Calculated properties

Calculations on aqueous-phase silicon–nitrogen bond scission by two HF in silicon nitride modeled as the Si(NH2)3-NH2 cluster (1 M pre-complexed etchant, +3 explicit H2O, associative route) with r2SCAN-D4/SMD//B3LYP-D4 (remark: this method missed its lab check) yield a Gibbs energy of the reactant complex relative to the separated reactants (25 °C) of -21.7 kJ/mol, a Gibbs energy of the first transition state relative to the separated reactants (Si-F forms, 25 °C) of -5.7 kJ/mol, a Gibbs energy of the first intermediate relative to the separated reactants (adduct, 25 °C) of -58.7 kJ/mol, a Gibbs energy of the second transition state relative to the separated reactants (2 H transfers, 25 °C) of -60.4 kJ/mol, a Gibbs energy of the second intermediate relative to the separated reactants (adduct, 25 °C) of -94.9 kJ/mol and a Gibbs energy of the third transition state relative to the separated reactants (Si-N breaks, 25 °C) of -52.1 kJ/mol.
With r2SCAN-D4/SMD//B3LYP-D4, we obtain for the aqueous cleavage of the Si-O bond of Si(OSiH3)(OH)2-OSiH3 (a cluster model of SiO2) by HF with H3O⁺ (3 further explicit waters, etchant at 1 mol/L, its parts already together, associative path) (remark: this method missed its lab check) a Gibbs energy of the reactant complex relative to the separated reactants (25 °C) of 28.7 kJ/mol, a Gibbs energy of the first transition state relative to the separated reactants (Si-F forms and 3 H transfers, 25 °C) of 63.9 kJ/mol, a Gibbs energy of the first intermediate relative to the separated reactants (adduct, 25 °C) of 22.1 kJ/mol, a Gibbs energy of the second transition state relative to the separated reactants (H transfer, 25 °C) of 48.4 kJ/mol, a Gibbs energy of the second intermediate relative to the separated reactants (adduct, 25 °C) of 42.1 kJ/mol and a Gibbs energy of the third transition state relative to the separated reactants (H transfer, 25 °C) of 41.1 kJ/mol.
With r2SCAN-D4/SMD//B3LYP-D4, we obtain for the HF-assisted oxidation by H2O2 in water of the Ge-Si bond in a GeH2(SiH3)-SiH3 cluster representing SiGe (3 extra explicit H2O, preassociated etchant at 1 mol/L, concerted oxidation) (remark: this method missed its lab check) a Gibbs energy of the reactant complex relative to the separated reactants (25 °C) of 30.2 kJ/mol, a Gibbs energy of the transition state relative to the separated reactants (Ge-O forms, Si-O forms, Ge-Si breaks, O-O breaks and 4 H transfers, 25 °C) of 86.3 kJ/mol and a Gibbs energy of the product complex relative to the separated reactants (25 °C) of -394.2 kJ/mol.
Calculations on the aqueous cleavage of the Si-O bond of Si(OH)3-OH by HF with acetic acid (1 M pre-complexed etchant, +3 explicit H2O, associative route) with LC-ωPBE-D3(BJ)/SMD//B3LYP-D4 (remark: this method missed its lab check) yield a Gibbs energy of the reactant complex relative to the separated reactants (25 °C) of 21.4 kJ/mol, a Gibbs energy of the first transition state relative to the separated reactants (Si-F forms, 25 °C) of 51.2 kJ/mol, a Gibbs energy of the first intermediate relative to the separated reactants (adduct, 25 °C) of 34.4 kJ/mol, a Gibbs energy of the second intermediate relative to the separated reactants (adduct, 25 °C) of 18.5 kJ/mol, a Gibbs energy of the third intermediate relative to the separated reactants (adduct, 25 °C) of 18.2 kJ/mol and a Gibbs energy of the third transition state relative to the separated reactants (Si-O breaks, 25 °C) of 25.9 kJ/mol.
Calculations on the aqueous cleavage of the Si-H bond of Si(AsH2)(SiH3)(OH)-H (a cluster model of silicon with arsenic) by HF2⁻ (3 further explicit waters, etchant at 1 mol/L, associative path) with ωB97M-V/C-PCM//B3LYP-D4 (remark: this method missed its lab check) yield a Gibbs energy of the reactant complex relative to the separated reactants (25 °C) of 21.5 kJ/mol, a Gibbs energy of the first transition state relative to the separated reactants (Si-F forms, 25 °C) of 48.6 kJ/mol, a Gibbs energy of the intermediate relative to the separated reactants (adduct, 25 °C) of 26.2 kJ/mol, a Gibbs energy of the second transition state relative to the separated reactants (Si-H breaks and H transfer, 25 °C) of 56.2 kJ/mol and a Gibbs energy of the product complex relative to the separated reactants (25 °C) of -64.5 kJ/mol.
With PBE0-D3(BJ)/SMD//B3LYP-D4, we obtain for aqueous-phase scission of the indium–nitrogen bond in In(OH)F(H2O)-NHIn(OH)2(H2O) (a molecular model for InN) by the OH⁻ ion (reactants plus 3 explicit H2O, etchant conc. 1 M, hydrolysis route) (remark: this method missed its lab check; includes the metal's uptake of water; the metal may hold too few waters; forms with a further bridge, which can be much lower, were left out) a Gibbs energy of the reactant complex relative to the separated reactants (25 °C) of -44.1 kJ/mol, a Gibbs energy of the transition state relative to the separated reactants (In-N breaks, 25 °C) of 14.2 kJ/mol and a Gibbs energy of the product complex relative to the separated reactants (25 °C) of -32.0 kJ/mol.
With PBE0-D3(BJ)/SMD//B3LYP-D4, we obtain for the aqueous cleavage of the Si-N bond of SiF3-N(SiH3)2 (a cluster model of silicon nitride) by HF with HCl (3 further explicit waters, etchant at 1 mol/L, its parts already together, associative path) (remark: this method missed its lab check) a Gibbs energy of the reactant complex relative to the separated reactants (25 °C) of 36.0 kJ/mol, a Gibbs energy of the first transition state relative to the separated reactants (Si-F forms, 25 °C) of 49.0 kJ/mol, a Gibbs energy of the first intermediate relative to the separated reactants (adduct, 25 °C) of 35.3 kJ/mol, a Gibbs energy of the second transition state relative to the separated reactants (H transfer, 25 °C) of 38.8 kJ/mol, a Gibbs energy of the second intermediate relative to the separated reactants (adduct, 25 °C) of 4.9 kJ/mol and a Gibbs energy of the third transition state relative to the separated reactants (Si-O forms and H transfer, 25 °C) of 18.6 kJ/mol.
Calculations on the aqueous cleavage of the Si-Si bond of Si(SiH3)(PH2)(OH)-SiH3 (a cluster model of silicon with phosphorus) by HF2⁻ (plus 3 explicit H2O, etchant conc. 1 M, proceeding associatively) with DLPNO-CCSD(T)/CBS//B3LYP-D4 plus ωB97M-V/SMD solvation (remark: this method missed its lab check) yield a Gibbs energy of the reactant complex relative to the separated reactants (25 °C) of 21.0 kJ/mol, a Gibbs energy of the first transition state relative to the separated reactants (Si-F forms and 2 H transfers, 25 °C) of 61.0 kJ/mol, a Gibbs energy of the intermediate relative to the separated reactants (adduct, 25 °C) of 40.3 kJ/mol, a Gibbs energy of the second transition state relative to the separated reactants (Si-Si breaks and 3 H transfers, 25 °C) of 80.9 kJ/mol and a Gibbs energy of the product complex relative to the separated reactants (25 °C) of -92.2 kJ/mol.
Calculations on the aqueous cleavage of the Si-H bond of Si(NH2)3-H (a cluster model of hydrogen-rich nitride or polysilazane) by OH⁻ (plus 3 explicit H2O, etchant conc. 1 M, proceeding associatively) with LC-ωPBE-D3(BJ)/SMD//B3LYP-D4 (remark: this method missed its lab check) yield a Gibbs energy of the reactant complex relative to the separated reactants (25 °C) of 33.8 kJ/mol, a Gibbs energy of the first transition state relative to the separated reactants (Si-O forms and H transfer, 25 °C) of 67.7 kJ/mol, a Gibbs energy of the first intermediate relative to the separated reactants (adduct, 25 °C) of 35.3 kJ/mol, a Gibbs energy of the second transition state relative to the separated reactants (Si-H breaks, 25 °C) of 58.1 kJ/mol, a Gibbs energy of the second intermediate relative to the separated reactants (with the bond broken and a new group on the center, 25 °C) of 23.4 kJ/mol and a Gibbs energy of the third transition state relative to the separated reactants (H transfer, 25 °C) of 28.0 kJ/mol.
With ωB97M-V/SMD//B3LYP-D4, we obtain for Si–O bond cleavage in SiF3-OSi(OH)F2 (a cluster model of SiO2) by HF together with H3O⁺ in aqueous solution (1 M pre-complexed etchant, +3 explicit H2O, associative route) (remark: this method missed its lab check) a Gibbs energy of the reactant complex relative to the separated reactants (25 °C) of 26.2 kJ/mol, a Gibbs energy of the first transition state relative to the separated reactants (Si-F forms, 25 °C) of 40.4 kJ/mol, a Gibbs energy of the first intermediate relative to the separated reactants (adduct, 25 °C) of 14.3 kJ/mol, a Gibbs energy of the second transition state relative to the separated reactants (Si-O forms, 25 °C) of 30.5 kJ/mol, a Gibbs energy of the second intermediate relative to the separated reactants (adduct, 25 °C) of 20.3 kJ/mol and a Gibbs energy of the third intermediate relative to the separated reactants (adduct, 25 °C) of 24.5 kJ/mol.
With r2SCAN-D4/SMD//B3LYP-D4, we obtain for the aqueous cleavage of the Hf-O bond of Hf(OH)3-OZr(OH)3 (a cluster model of doped or mixed HfO2) by HF2⁻ (3 additional explicit H₂O, etchant at 1 mol L⁻¹, path starting with binding of the new group at the metal center) (remark: this method missed its lab check; includes the metal's uptake of water; the metal may hold too few waters; forms with a further bridge, which can be much lower, were left out) a Gibbs energy of the reactant complex relative to the separated reactants (25 °C) of -65.5 kJ/mol, a Gibbs energy of the first transition state relative to the separated reactants (Hf-F forms, 25 °C) of -49.1 kJ/mol, a Gibbs energy of the first intermediate relative to the separated reactants (with the bond whole and a new group other than water on the metal, 25 °C) of -105.2 kJ/mol, a Gibbs energy of the second transition state relative to the separated reactants (Hf-F forms and H transfer, 25 °C) of -70.0 kJ/mol, a Gibbs energy of the second intermediate relative to the separated reactants (with the bond whole and a new group other than water on the metal, 25 °C) of -141.1 kJ/mol and a Gibbs energy of the third transition state relative to the separated reactants (2 H transfers, 25 °C) of -111.9 kJ/mol.
Calculations on Si–N bond cleavage by H3PO4 together with H3O⁺ in the silicon nitride cluster model Si(NH2)3-N(SiH3)2 in aqueous solution (1 M pre-complexed etchant, +3 explicit H2O, associative route) with ωB97M-V/C-PCM//B3LYP-D4 (remark: this method missed its lab check) yield a Gibbs energy of the reactant complex relative to the separated reactants (25 °C) of -34.3 kJ/mol, a Gibbs energy of the first transition state relative to the separated reactants (Si-O forms, 25 °C) of -14.8 kJ/mol, a Gibbs energy of the first intermediate relative to the separated reactants (adduct, 25 °C) of -97.5 kJ/mol, a Gibbs energy of the second intermediate relative to the separated reactants (adduct, 25 °C) of -68.5 kJ/mol, a Gibbs energy of the third transition state relative to the separated reactants (Si-O forms, 25 °C) of -63.5 kJ/mol and a Gibbs energy of the third intermediate relative to the separated reactants (adduct, 25 °C) of -101.3 kJ/mol.
Calculations on Si–Si bond scission by OH⁻ in water for the silicon model cluster SiH2(OH)–SiH3 (plus 3 explicit H2O, etchant conc. 1 M, proceeding associatively) with DLPNO-CCSD(T)/CBS//B3LYP-D4 plus ωB97M-V/SMD solvation (remark: this method missed its lab check) yield a Gibbs energy of the reactant complex relative to the separated reactants (25 °C) of -12.0 kJ/mol, a Gibbs energy of the first transition state relative to the separated reactants (Si-O forms, 25 °C) of 46.5 kJ/mol, a Gibbs energy of the first intermediate relative to the separated reactants (adduct, 25 °C) of 16.9 kJ/mol, a Gibbs energy of the second transition state relative to the separated reactants (Si-Si breaks, 25 °C) of 23.9 kJ/mol, a Gibbs energy of the second intermediate relative to the separated reactants (with the bond broken and a new group on the center, 25 °C) of -7.2 kJ/mol and a Gibbs energy of the third transition state relative to the separated reactants (H transfer, 25 °C) of -3.5 kJ/mol.
With LC-ωPBE-D3(BJ)/SMD//B3LYP-D4, we obtain for the aqueous cleavage of the Si-O bond of Si(OSiH3)2F-OSiH3 (a cluster model of SiO2) by H2F3⁻ (3 further explicit waters, etchant at 1 mol/L, associative path) (remark: this method missed its lab check) a Gibbs energy of the reactant complex relative to the separated reactants (25 °C) of 32.4 kJ/mol, a Gibbs energy of the first transition state relative to the separated reactants (Si-F forms and H transfer, 25 °C) of 51.3 kJ/mol, a Gibbs energy of the intermediate relative to the separated reactants (adduct, 25 °C) of 23.3 kJ/mol, a Gibbs energy of the second transition state relative to the separated reactants (Si-O breaks and 2 H transfers, 25 °C) of 54.9 kJ/mol and a Gibbs energy of the product complex relative to the separated reactants (25 °C) of 12.7 kJ/mol.
Calculations on aqueous-phase OH⁻ attack cleaving the Nb–N linkage of the NbO(OH)2-NHNbO(OH)2 cluster representing an oxidized niobium nitride surface (reactants plus 3 explicit H2O, etchant conc. 1 M, hydrolysis route) with ωB97M-V/SMD//B3LYP-D4 (remark: this method missed its lab check; includes the metal's uptake of water; the metal may hold too few waters; forms with a further bridge, which can be much lower, were left out) yield a Gibbs energy of the reactant complex relative to the separated reactants (25 °C) of -122.8 kJ/mol, a Gibbs energy of the transition state relative to the separated reactants (Nb-N breaks, 25 °C) of -68.4 kJ/mol and a Gibbs energy of the product complex relative to the separated reactants (25 °C) of -149.0 kJ/mol.
With LC-ωPBE-D3(BJ)/SMD//B3LYP-D4, we obtain for Sn–O bond cleavage in Sn(OH)3-OSn(OH)3 (a cluster model of SnO2) by F⁻ in aqueous solution (2 additional explicit H₂O, etchant at 1 mol L⁻¹, path starting with binding of the new group at the metal center) (remark: this method missed its lab check; includes the metal's uptake of water; the metal may hold too few waters; forms with a further bridge, which can be much lower, were left out) a Gibbs energy of the reactant complex relative to the separated reactants (25 °C) of -57.1 kJ/mol, a Gibbs energy of the first transition state relative to the separated reactants (Sn-F forms and H transfer, 25 °C) of -44.4 kJ/mol, a Gibbs energy of the intermediate relative to the separated reactants (with the bond whole and a new group other than water on the metal, 25 °C) of -101.4 kJ/mol, a Gibbs energy of the second transition state relative to the separated reactants (Sn-O breaks, 25 °C) of -57.8 kJ/mol and a Gibbs energy of the product complex relative to the separated reactants (25 °C) of -67.5 kJ/mol.